Calculated properties

1. SbF3 (space group Ama2): r2SCAN formation energy -2.48 eV per atom; vs experiment: formation enthalpy = -216.6 kcal/mol (298 K)
2. RbAg(NO3)F (space group P-6m2): r2SCAN density 3.95 g/cm³, energy above competing phases 33 meV/atom, cohesive energy 3.60 eV/atom
3. hohmannite (Fe2O(SO4)2·8H2O) (space group P-1): r2SCAN+U+rVV10 bulk modulus 35 GPa
4. Mo4C (space group P2_1/c, monoclinic): r2SCAN volume 13.7 Å³ per atom
5. AlBe2O2N (space group Cmc2_1, orthorhombic): r2SCAN computed band gap 6.12 eV
6. Cd2Se2O7 (space group Cm, monoclinic): r2SCANh computed band gap 3.43 eV
7. SnZnO (space group P3m1, trigonal): r2SCAN+rVV10 density 6.64 g/cm³, energy above competing phases 130 meV/atom, cohesive energy 3.65 eV/atom, states at Fermi level 0.16 per eV per atom
8. BiNi4As3 (space group Cmcm, orthorhombic): r2SCAN volume 15.4 Å³ per atom